DFT results

Formula	Space group	Theory	Remark	ΔH_mix relative to VS2 (P42/mnm) and GeS2 (P42/mnm) [meV/atom]
V3GeS8	#71	r²SCAN+D3(BJ)	doubtful: the cell and its end members may not have kept one structure	-42.29